With GGA-PBEsol, we obtain for ZnCdSSe (R3m) an effective mass of electrons of 0.10 m_e.

Calculations on beta-P₄S₅ ([100], [010] shear strain component = +1.8%) with r²SCAN+D3(BJ) (remark: doubtful) yield an effective mass of electrons of 0.86 m_e.